Simulation summary

rev-vdW-DF2 on r2SCAN+rVV10 geometries run on hydrogenated amorphous carbon (a-C:H, 36 at.% H, C₉₆H₅₄ cell), one H2 molecule, lowest-energy site in one cell, centered 2.39 Å from the nearest atom of the pristine glass, shortest H–H contact 2.29 Å (remark: not checked against measurements; the glass is a bond-switching model) finished: incorporation energy E_inc (free-gas reference, negative means bound) = -0.02 eV
r²SCAN run on Ta2C (space group P-3m1), Co on Ta's site, rich limits set by the pure elements or spontaneous vacancies, ignoring other compounds (remark: not checked against measurements) finished: E_sol(Co), Ta-rich, μ_Co = E_bulk(Co) = 2.89 eV, E_sol(Co), C-rich, μ_Co = E_bulk(Co) = 1.79 eV
RPBE on rescaled r2SCAN geometries run on Ta (space group Im-3m), C trapped at a vacancy, C next to 6 Ta, including the vacancy's formation, C taken from diamond (remark: not checked against measurements) finished: energy of solution ΔE_sol (ZPE not included) = 1.39 eV
PBE0-D3(BJ) on r2SCAN+rVV10 geometries run on organosilicate glass (SiCOH) with CH2 as a quarter of its bridges (modelled as Si32C16O48H32), one CH4 molecule, at one cell's lowest site, centred 2.81 Å from the nearest atom of the undisturbed glass, closest contact H to H 2.49 Å (remark: not checked against measurements; the glass is a bond-switching model) finished: incorporation energy E_inc (free-gas reference, negative means bound) = -0.33 eV
r2SCAN+rVV10 on rescaled r2SCAN geometries run on tetragonal titanium trialuminide (space group #139), point defect Clᵢ, most stable site, Cl next to 3 Al and 2 Ti, host Al displaced off the lattice sites, Cl taken from Cl2 gas (remark: not checked against measurements) finished: energy of solution ΔE_sol (ZPE not included) = 3.54 eV, solution energy E_sol with r²SCAN ZPE = 3.58 eV
RPBE on r2SCAN geometries run on NiSi (space group Pnma), Y on Ni's site (remark: not checked against measurements) finished: solution energy of Y relative to bulk Y and bulk Ni = 3.15 eV
r²SCAN run on hexagonal ruthenium (space group #194), point defect Al_Ru (remark: not checked against measurements) finished: E_sol(Al) vs. bulk Al = -0.77 eV
DD-PBE0 on r2SCAN geometries run on an extra Ru atom in borophosphosilicate glass with three B and two P to 14 Si, charge -1, Fermi level at mid-gap, mean over cells' lowest sites (remark: not checked against measurements; the glass is a bond-switching model) finished: solution energy referenced to the isolated Ru atom = 0.99 eV
RPBE on rescaled r2SCAN geometries run on Al3Sc (space group Pm-3m), interstitial I, most stable site, I takes a site of Al and pushes that atom out, I next to 10 Al and 4 Sc, host Al displaced off the lattice sites, I taken from I2 gas (remark: not checked against measurements; the small cell strains the interstitial, raising its energy) finished: energy of solution ΔE_sol (ZPE not included) = 5.40 eV, solution energy E_sol with r²SCAN ZPE = 5.42 eV
r2SCAN on r2SCAN+rVV10 geometries run on GeS₂ with an amorphous structure, one H2 molecule, most stable site in a single supercell, center 3.12 Å from the nearest unperturbed host atom, shortest guest–host distance d(H–S) = 2.98 Å (remark: not checked against measurements; a learned potential made the glass) finished: incorporation energy E_inc (free-gas reference, negative means bound) = 0.00 eV
optB86b-vdW on r2SCAN geometries run on hexagonal vanadium nitride (space group #187), point defect Wᵢ (remark: not checked against measurements; it pushes an atom of V off its site) finished: E_sol(W) vs. bulk W = 10.41 eV
PBE0-D3(BJ) on r2SCAN+rVV10 geometries run on a-SiOCN (11 at.% H, Si₄₀O₄₀N₁₈C₁₀H₁₄ supercell), one Ne atom, most stable site in a single supercell, center 2.88 Å from the nearest unperturbed host atom, shortest guest–host distance d(Ne–H) = 2.87 Å (remark: not checked against measurements; the glass is a bond-switching model) finished: incorporation energy E_inc (free-gas reference, negative means bound) = -0.08 eV